[rev-vdW-DF2] alpha-PbSnF4 in P4/nmm: net moment = 0.00 μB per atom